Simulation summary

the Bethe-Salpeter equation for an X-ray absorption spectrum (on r²SCAN's bands) predicts that perovskite strontium cerium oxide (remark: at one of O's 2 sites) has a Bethe–Salpeter O 1s photoabsorption cross section at the lowest-energy peak of 1.52 Mb.

the Bethe-Salpeter equation for an X-ray absorption spectrum (on r²SCAN's bands) predicts that monoclinic HfSnO4 in P2/c (remark: at one of O's 2 sites) has a Bethe–Salpeter O 1s photoabsorption cross section at the lowest-energy peak of 1.71 Mb.

the Bethe-Salpeter equation for an X-ray absorption spectrum (on r²SCAN's bands) gives cubic Y3InO6 in Ia-3 (element: O) a Bethe–Salpeter O 1s photoabsorption cross section at the lowest-energy peak of 1.48 Mb.

the Bethe-Salpeter equation for an X-ray absorption spectrum (on r²SCAN's bands) predicts that rhombohedral BaGa2Sb2O7 in R32 (remark: at one of O's 2 sites) has a Bethe–Salpeter O 1s photoabsorption cross section at the lowest-energy peak of 1.68 Mb.

the Bethe-Salpeter equation for an X-ray absorption spectrum (on r²SCAN's bands) gives orthorhombic BaZn2O3 in Immm (remark: at one of O's 2 sites) a Bethe–Salpeter O 1s photoabsorption cross section at the lowest-energy peak of 1.87 Mb.

the Bethe-Salpeter equation for an X-ray absorption spectrum (on r²SCAN's bands) predicts that NaInSi2O6 in C2/c (remark: at one of O's 3 sites) has a Bethe–Salpeter O 1s photoabsorption cross section at the lowest-energy peak of 1.34 Mb.

the Bethe-Salpeter equation for an X-ray absorption spectrum (on r²SCAN's bands) gives rhombohedral Ga3O3(PO4) in R3m a Bethe–Salpeter O 1s photoabsorption cross section at the lowest-energy peak of 2.39 Mb.

the Bethe-Salpeter equation for an X-ray absorption spectrum (on r²SCAN's bands) gives orthorhombic Sc2TiO5 in Cmcm a Bethe–Salpeter O 1s photoabsorption cross section at the lowest-energy peak of 1.24 Mb.

the Bethe-Salpeter equation for an X-ray absorption spectrum (on r²SCAN's bands) gives tetragonal Dy2O2IBr in P4mm a Bethe–Salpeter O 1s photoabsorption cross section at the lowest-energy peak of 1.40 Mb.

the Bethe-Salpeter equation for an X-ray absorption spectrum (on r²SCAN's bands) gives Ba3V2O8 in R-3m (element: O, site: O1) (remark: at one of O's 2 sites) a Bethe–Salpeter O 1s photoabsorption cross section at the lowest-energy peak of 2.14 Mb.

the Bethe-Salpeter equation for an X-ray absorption spectrum (on r²SCAN's bands) predicts that tetragonal Ca2Ga2SiO6(OH)2 in I-42m has a Bethe–Salpeter O 1s photoabsorption cross section at the lowest-energy peak of 1.82 Mb.

the Bethe-Salpeter equation for an X-ray absorption spectrum (on r²SCAN's bands) gives KSrPO4 in Pnma (remark: at one of O's 3 sites) a Bethe–Salpeter O 1s photoabsorption cross section at the lowest-energy peak of 2.84 Mb.

the Bethe-Salpeter equation for an X-ray absorption spectrum (on r²SCAN's bands) gives monoclinic AuIn3O6 in C2/m (remark: at one of O's 2 sites) a Bethe–Salpeter O 1s photoabsorption cross section at the lowest-energy peak of 1.45 Mb.

the Bethe-Salpeter equation for an X-ray absorption spectrum (on r²SCAN's bands) gives orthorhombic Na3AgO2 in Ibam a Bethe–Salpeter O 1s photoabsorption cross section at the lowest-energy peak of 1.67 Mb.

the Bethe-Salpeter equation for an X-ray absorption spectrum (on r²SCAN's bands) gives tetragonal Ga2MoO6 in P4_2/mnm (remark: at one of O's 2 sites) a Bethe–Salpeter O 1s photoabsorption cross section at the lowest-energy peak of 1.46 Mb.

the Bethe-Salpeter equation for an X-ray absorption spectrum (on r²SCAN's bands) gives tetragonal ZrOTe in P4/nmm a Bethe–Salpeter O 1s photoabsorption cross section at the lowest-energy peak of 1.17 Mb.

the Bethe-Salpeter equation for an X-ray absorption spectrum (on r²SCAN's bands) gives triclinic disilver dimolybdate (remark: at one of O's 7 sites) a Bethe–Salpeter O 1s photoabsorption cross section at the lowest-energy peak of 2.02 Mb.

the Bethe-Salpeter equation for an X-ray absorption spectrum (on r²SCAN's bands) predicts that monoclinic CuNbO3 in C2/m (remark: at one of O's 4 sites) has a Bethe–Salpeter O 1s photoabsorption cross section at the lowest-energy peak of 1.71 Mb.

the Bethe-Salpeter equation for an X-ray absorption spectrum (on r²SCAN's bands) predicts that Sb2Si3O9 in P63/m (remark: at one of O's 2 sites) has a Bethe–Salpeter O 1s photoabsorption cross section at the lowest-energy peak of 1.58 Mb.

the Bethe-Salpeter equation for an X-ray absorption spectrum (on r²SCAN's bands) predicts that monoclinic thulium orthotantalate in P2/c has a Bethe–Salpeter O 1s photoabsorption cross section at the lowest-energy peak of 1.86 Mb.

the Bethe-Salpeter equation for an X-ray absorption spectrum (on r²SCAN's bands) predicts that hexagonal LiPF6·3H2O in P6_3mc has a Bethe–Salpeter O 1s photoabsorption cross section at the lowest-energy peak of 1.65 Mb.

the Bethe-Salpeter equation for an X-ray absorption spectrum (on r²SCAN's bands) gives Bi2Ge3O9 in P63/m (remark: at one of O's 2 sites) a Bethe–Salpeter O 1s photoabsorption cross section at the lowest-energy peak of 2.27 Mb.

the Bethe-Salpeter equation for an X-ray absorption spectrum (on r²SCAN's bands) gives rhombohedral BaSrO2 in R-3m a Bethe–Salpeter O 1s photoabsorption cross section at the lowest-energy peak of 2.23 Mb.

the Bethe-Salpeter equation for an X-ray absorption spectrum (on r²SCAN's bands) predicts that monazite-type yttrium orthophosphate (remark: at one of O's 4 sites) has a Bethe–Salpeter O 1s photoabsorption cross section at the lowest-energy peak of 2.08 Mb.